AsGaO3 (#99)
functional: TASK
effective mass of electrons: 0.35 m_e

CsCl3 (R-3m)
functional: r2SCAN
effective mass of electrons: 2.42 m_e

Na2PbMnP2O8 (P-3m1)
functional: r2SCAN
remark: doubtful
effective mass of electrons: 1.98 m_e

BaScGeF (#129)
functional: r2SCAN
effective mass of electrons: 2.39 m_e

Y2Se3 (P-3m1), +1.5% shear strain between [1-100] and [0001]
functional: PBEsol
remark: doubtful
effective mass of electrons: 0.37 m_e

SrLi2Se2 (#15)
functional: PBEsol
effective mass of electrons: 0.25 m_e

GeSi4C5 (#8)
functional: GFN1-xTB (tight binding)
effective mass of electrons: 0.41 m_e

Mg4Sn4TeSSe6 (#8), on the lattice of Mg4Zn4TeSSe6
functional: PBEsol
remark: doubtful: the gap is so narrow that the bands may be inverted
effective mass of electrons: 0.51 m_e

K2Ti4O9 (#12), at 12 GPa
functional: r²SCAN+D3(BJ)
remark: doubtful
effective mass of electrons: 2.43 m_e

Pb3O4 (#55), +1% uniaxial strain along [100], other dimensions held
functional: PBEsol
effective mass of electrons: 0.55 m_e

RbAs4N3O6 (#191)
functional: rev-vdW-DF2
effective mass of electrons: 0.41 m_e

Mg2LuSbO6 (#12)
functional: PBEsol
effective mass of electrons: 0.32 m_e

Bi2Te3 (P-3m1), +1% biaxial strain in the (0001) plane
functional: GLLB-SC
effective mass of electrons: 0.14 m_e
experiment: unstrained Bi2Te3 (tetradymite, R-3m): electron mass = 0.58 m_e (density-of-states)

Rb4IrO4 (C2/m)
functional: r2SCAN
remark: doubtful
effective mass of electrons: 4.07 m_e

Hf2SnSSe5 (P3m1), -1% biaxial strain in the (0001) plane
functional: r²SCAN+rVV10
effective mass of electrons: 0.42 m_e

HgBr3 (C2)
functional: HSE06
effective mass of electrons: 0.54 m_e

In2GaN3 (#115)
functional: r2SCAN
effective mass of electrons: 0.04 m_e

BaAlInPo4 (#93)
functional: r2SCAN
effective mass of electrons: 0.25 m_e

CsSiH (#11)
functional: PBEsol
effective mass of electrons: 0.32 m_e

Mg3TeSe2 (Immm), -2% biaxial strain in the (010) plane
functional: WC
effective mass of electrons: 0.27 m_e

CsBi4Te6 (C2/m)
functional: r2SCAN
effective mass of electrons: 0.26 m_e

ScSbSe3 (P21/m), +1.6% biaxial strain in the (001) plane
functional: rVV10
effective mass of electrons: 0.62 m_e

C9H3Cl2NO2S (#15), at 4.5 GPa
functional: r²SCAN+D4
effective mass of electrons: 3.19 m_e

CsAg2Br3 (Cmcm)
functional: PBEsol
effective mass of electrons: 0.32 m_e